| Formula | Space group | System | Method | Remark | Result |
|---|---|---|---|---|---|
| clean ruthenium (0001) surface | - | full inhibitor layer of diethyl disulfide (bound by Et2S2 → 2 C2H5S*), 1.57 nm² cell, 2.5 molecules per nm² | r²SCAN+rVV10 | - | largest gap diameter with the least tightly bound molecule missing 5.0 Å; projected vdW area of the molecules per unit surface area, overlaps counted once 0.94; maximum gap diameter, d_max 1.0 Å; mean height of the topmost atoms of the molecules above the surface 5.0 Å |
| bare GaN(10-10) | - | etch step COF2(g) → COF (on 1 Ga and 1 N) + F (on 1 Ga) (COF2 breaking its C-F bond), 0.99 nm² cell | r²SCAN+rVV10 | - | vacuum-aligned HOMO level of the starting slab -5.88 eV; E_LUMO (slab, before reaction, vs. vacuum) -3.96 eV; change in outward dipole moment per cell from the initial surface to the adsorbed products -0.38 e Å |
| a free-standing (100) film of 6 cation layers cut from antipolar orthorhombic (Pbca) ZrO2 | - | indexed on a 10.1 × 5.3 × 5.1 Å cell, with 2 NH3 taken up on each face per 27 Å² cell | r²SCAN+rVV10 | not checked against measurements | surface energy per unit area (mean of both faces, relative to the crystal and free NH3 at 0 K) 0.49 J m⁻²; E − E_ref (ref.: bulk monoclinic P21/c with isolated NH3 at 0 K) 158.5 meV per cation; E(parent bulk) − E(monoclinic P21/c bulk) 21.0 meV per cation; adsorption energy per NH3 relative to the bare film (negative if favorable) -1.356 eV |
| amorphous SiO2 on amorphous InGaZnO4 (model 2) | - | O atom (bonded to 1 Si at 1.62 Å and 2 In at 2.25 to 2.32 Å; 4.1 Å from the defect's centre; 0.5 Å into the amorphous InGaZnO4 from the interface) at an O vacancy with added H (charge +1; 2.8 Å into the amorphous SiO2 from the interface) in a stack | PBEsol ΔSCF on HSE06 geometries | atoms' shifts narrowly missed their lab check; one small model of the interface; atoms move off their sites | change in the same atom's O 1s binding energy on introducing the defect 0.18 eV; O 1s binding-energy shift excluding final-state screening, vs. the same atom with no defect 0.31 eV; final-state (screening) contribution to the O 1s binding energy shift relative to the same atom in the defect-free structure -0.13 eV |
| HfZrO4 | Pc | copper dopant on a hafnium site (Cu_{Hf}), polar orthorhombic phase, Hf and Zr in alternate (001) planes, charge -2, spin 1/2, about C1 symmetry, nucleus: O with 2 Zr at 1.95 to 2.05 Å and 1 Cu at 2.21 Å, 2.21 Å from the atom with the most spin | r²SCAN on HSE06 geometries | the sign means little, as η is near 1 | eQV_zz/h at the ¹⁷O nucleus 1.04 MHz |
| rutile SnO2 | - | zinc dopant on a tin site (Zn_{Sn}), charge -2 | r2SCAN | - | off-centre shift of zinc relative to the lattice site 0.00 Å |
| Ti2Rh | I4/mmm | r2SCAN structure | PBEsol | - | mean Fermi velocity vF 4.61 ×10⁵ m/s |
| PtAl | P213 | free-standing (110) nanofilm (thickness 1.72 nm), 30 atomic layers, both faces Al-terminated and cut 0.65 Å above the next Al/Pt layer, 300 K, current along [001] | r2SCAN | not checked against measurements | width-normalised Sharvin conductance GSh/W 7.16 G₀/nm; area-normalized ballistic conductance 0.322 ×10¹⁵ S/m²; per-area ballistic conductance ratio (G/A)/(G/A)_bulk 1.59; conductivity ratio σ/σ_bulk assuming equal, constant relaxation times 1.08 |
| breaking of the Si-N bond by OH⁻(aq) in SiN_x modeled as the cluster Si(OH)3-NH2 | - | no further explicit waters, etchant at 1 mol/L, associative path | DLPNO-CCSD(T)/CBS//B3LYP-D4 plus ωB97M-V/SMD solvation | this method missed its lab check; in ωB97M-V/SMD it lies below a neighboring minimum, so is no barrier from that side; with so few waters the separated reactants lie too high, so the etchant seems too reactive | G(TS2) − G(separated reactants) for the Si–N bond-breaking step at 25 °C -19.8 kJ mol⁻¹ |
| an isolated pair of neutral Mg and As atoms | - | lowest electronic state found, relative to the separate atoms | scalar-relativistic r²SCAN | not checked against measurements | interaction energy at a separation of 1.1 Å 43.71 eV; interaction energy at a separation of 1.2 Å 30.18 eV; interaction energy at a separation of 1.3 Å 21.20 eV; interaction energy at a separation of 1.4 Å 14.98 eV; interaction energy at a separation of 1.5 Å 10.56 eV; interaction energy at a separation of 1.6 Å 7.109 eV |
| Ge(OMe)4 adsorbed on bare Cu(111) | - | coverage 1.14 per nm², reacted: split into GeC3H9O3 (on Cu) and CH3O (on Cu), 1 Ge-O bond opened | rev-vdW-DF2 | the same calculation in r2SCAN+rVV10 missed its lab check; other products may be lower | reactive adsorption energy from the gas (negative if exothermic) -1.63 eV |
| polar tetragonal (P4mm) PbTiO3(001) slab between the (001) faces of two short-circuited platinum electrodes | - | 17 cation planes thick, ending in PbO, fcc Pt strained to fit the film, single domain, with Ba in place of all the outermost cations at its top interface | TASK on r²SCAN+rVV10 geometries | not checked against measurements; carriers spilled into the film in r2SCAN+rVV10, so barriers and fields reflect a pinned band edge, not the interface; an interface reacted | Δ[(φn,top + φn,bottom)/2] between polarization states (up − down) -0.79 eV |
| ZnF2 surface with (110) orientation | - | ligand transfer F* + Al(CH3)3 → CH3* + AlF(CH3)2, which hands CH3 to a top Zn atom (originally bonded to 5 F), 1.65 nm² cell | HSE06-D3(BJ)//r²SCAN+rVV10 | not checked against measurements | binding energy of the reactant on the surface before reaction (negative if bound) -1.57 eV; E_rxn, isolated reactants to isolated products 0.13 eV |
| bare, unpassivated (110) RuAl | - | C atom (in CH3; bonded to 3 H, and to Al and 2 Ru of the surface) of reacted GaMe3 (split into CH3Ga (on Ru), CH3 (on Ru) and CH3 (on Al and Ru)), coverage 1.00 per nm² | PBEsol ΔSCF on r²SCAN+rVV10 geometries | its lab check passed, but had no case like this; other products may be lower | C 1s binding energy (referenced to the Fermi level, calibrated to one measured line) 284.27 eV |
| otherwise H-covered Ge(001)-2×1, with one Sb atom as the first atom's partner in its dimer | - | reaction Cl* + H* → HCl(g) (recombinative desorption) at neighbouring atoms of two dimers in one row (Ge-Cl and Ge-H), no H on Sb, 2.56 nm² cell | HSE06-D3(BJ)//r²SCAN+rVV10 | r2SCAN+rVV10 missed its lab check on barriers; no saddle was found | activation energy 2.31 eV |
| free pair of neutral silicon and cobalt atoms | - | lowest electronic state found, relative to the separate atoms | scalar-relativistic r²SCAN | not checked against measurements; r2SCAN's free Co atom has a configuration that isn't the lowest in CCSD(T) | interaction energy at a separation of 0.8 Å 150.8 eV; interaction energy at a separation of 0.9 Å 87.96 eV; interaction energy at a separation of 1 Å 51.86 eV; interaction energy at a separation of 1.1 Å 31.20 eV; interaction energy at a separation of 1.2 Å 18.68 eV; interaction energy at a separation of 1.3 Å 10.88 eV |
| Hf0.5Zr0.5O2:Mg (Pca2₁, 6.25% cation-site substitution, 3.12% of O sites vacant for charge balance) | - | (111) film at +2% biaxial strain, one quasi-random Hf15Zr15Mg2O62 cell, single domain, axis 1 the long one and 3 along the polarization as counted from fluorite | r²SCAN+rVV10 | - | frozen-ion piezoelectric constant e33 0.50 C m⁻²; relaxed-ion minus clamped-ion piezoelectric constant e33 -1.18 C m⁻²; clamped-ion elastic constant C33 423 GPa |
| the gas-phase dissociative electron attachment e⁻ + CrO2H(OiPr) → CrO2H + OiPr⁻ | - | - | ωB97M-V//ωB97X-D3(BJ) | not checked against measurements; the double hybrid and the other functionals disagree | thermodynamic threshold (T = 0 K) 1.79 eV |
| Si/Ce co-doped tetragonal HfO2 (P42/nmc) with 6.25% Si and 6.25% Ce on the cation sites | - | stress-free, one quasi-random Hf28Si2Ce2O64 cell | r2SCAN | not checked against measurements; the tetragonal cell is distorted, and is tetragonal only on average | theoretical energy band gap (counting any defect levels) 2.43 eV |
| amorphous In-Ga mixed oxide with a molar In-to-Ga ratio of 1:5 | - | H atom (neighbours Ga at 1.68 Å (which has 4 O), In at 2.01 Å (5 O); nearest O at 2.50 and 2.54 Å) at an O vacancy holding two H (charge 0; as two H on metals; the missing O was bonded to 1 In and 3 Ga; nearest metals Ga at 2.1 Å, Ga at 2.1 Å, In at 2.3 Å, Ga at 2.8 Å and In at 3.5 Å) | r2SCAN | such values missed their lab check, which had only other elements; a learned potential made the glass | ²H NMR quadrupolar coupling parameter C_Q 0.079 MHz; η (EFG) 0.02 |
| the gas-phase dissociative electron attachment e⁻ + SiI(NMe2)3 → SiI(NMe2)2 + NMe2⁻ | - | - | ωB97M-V//ωB97X-D3(BJ) | not checked against measurements | thermodynamic threshold (T = 0 K) 3.70 eV |
| ZrO2:Ca (Pca2₁, 3.12% cation-site substitution, 1.56% of O sites vacant for charge balance) | - | clamped to the polar phase's (111) plane at +1% biaxial strain, in its own lowest orientation, one quasi-random Zr31CaO63 cell | r2SCAN | not checked against measurements | shortest pseudocubic lattice parameter 5.097 Å; intermediate pseudo-cubic cell parameter 5.131 Å; longest pseudocubic lattice parameter 5.311 Å |
| diamond (C) | - | niobium substitutional (Nb_{C}), in its lowest form at each charge | DD-r²SCAN | - | minimum principal component of the elastic dipole tensor for q = 0 (positive = expansive) 41.5 eV; middle principal value of the elastic dipole tensor Pij at q = 0 (positive = expands the crystal) 41.5 eV; largest principal value of the elastic dipole tensor in charge state 0 (positive for lattice expansion) 51.4 eV |
| gas-phase dissociative electron attachment e⁻ + Ta(vinyl)Cl4 → TaCl4⁻ + C2H3 | - | - | ωB97M-V//ωB97X-D3(BJ) | not checked against measurements; a ground state's spin is unsure | thermodynamic threshold (T = 0 K) 0.72 eV |